Simulation summary

Q: What does r2SCAN ΔSCF on r2SCAN+rVV10 geometries give for a surface F atom (bonded to Hf; 0.5 Å below the adsorbate-free surface's top heavy atom; one of 2 alike) beside intact adsorbed CoCp(CO)2 on fluorinated m-HfO2(-111) slab with 18.3 F atoms per nm² of surface (coverage 0.76 per nm²) (remark: its lab check passed, but had no case like this; the surface is metastable, as it has a lower form; a bond of the surface opens; less sure, as electrons probably drifted into a level that the hole pulls down)?
A: The core-level F 1s binding energy (from the vacuum level of the adsorbate-free surface, calibrated to one measured line) is 691.15 eV.